{"compound": "cubic SrHfO3", "space_group": "Pm-3m, No. 221", "system": "+1.6% uniaxial strain along [110], other dimensions held", "method": "SevenNet-0 (machine-learned potential)", "energy relative to the unstrained structure [meV per atom]": 3.226, "uniaxial tensile stress (negative in compression) [GPa]": 4.499}
{"compound": "trigonal AlNbC2", "space_group": "P3m1, No. 156", "method": "GGA-PBE", "near-Fermi-level density of states (DOS, window half-width ≈ 0.4 eV) [states/eV per atom]": 0.162}
{"compound": "Cd5Hg3S7Se", "space_group": "R3m", "system": "+4.5% uniaxial strain along [0001], other dimensions held", "method": "LDA", "energy relative to the unstrained structure [meV per atom]": 15.30, "uniaxial tensile stress (negative in compression) [GPa]": 4.347}
{"compound": "Pb2ZrTiO6", "space_group": "P4/mmm", "system": "at 5 GPa, started as P4/mmm", "method": "HSE", "calculated lowest direct bandgap [eV]": 3.353}
{"compound": "rhombohedral Cd2Sn2C3", "space_group": "R3m, No. 160", "method": "GGA-PBEsol", "formation energy from the elements [eV atom⁻¹]": 1.10}
{"compound": "tetragonal Li2NbSe2", "space_group": "P-4m2, No. 115", "system": "P-4m2 order with 67% unlike pairs", "method": "AM05", "calculated Eg [eV]": 0.00}
{"compound": "trigonal ordered Mg0.5Zn0.5O", "space_group": "P3m1, No. 156", "system": "+3% biaxial strain in the (11-20) plane, other dimensions held", "method": "LDA", "energy relative to the unstrained structure [meV per atom]": 18.49, "half-trace of the in-plane stress tensor (compression negative) [GPa]": 8.161}
{"compound": "orthorhombic MoGa4", "space_group": "Immm, No. 71", "method": "GGA-PBEsol", "lattice parameter a [angstrom]": 3.852, "unit-cell edge length b [angstrom]": 5.916, "c-axis length [angstrom]": 7.392, "density [g/cm^3]": 7.389, "average nearest-neighbor distance ⟨dNN⟩ [angstrom]": 2.442, "minimum first-shell distance around Mo [angstrom]": 2.820}
{"compound": "rhombohedral LiBiPb2O6", "space_group": "R3, No. 146", "method": "GGA-PBEsol", "density [g/cm^3]": 8.635, "average nearest-neighbor distance ⟨dNN⟩ [angstrom]": 2.174, "lattice parameter a [angstrom]": 5.761, "c-axis length [angstrom]": 14.58, "first-shell ⟨d⟩ at the Pb site [angstrom]": 2.183}
{"compound": "monoclinic Ti3TaNb2C6", "space_group": "P2/m, No. 10", "system": "+3% shear strain between [100] and [001]", "method": "r²SCAN", "near-Fermi-level density of states (DOS, window half-width ≈ 0.4 eV) [states/eV per atom]": 0.284, "energy relative to the unstrained structure [meV per atom]": 6.668, "shear stress τ [GPa]": 6.633}
{"compound": "SnGeTe2", "space_group": "C2", "method": "MACE-MPA-0 (machine-learned potential)", "formation energy from the elements [eV atom⁻¹]": -0.20}
{"compound": "tetragonal TiSi", "space_group": "P4/nmm, No. 129", "method": "WC", "volume per atom [Å³ per atom]": 14.9}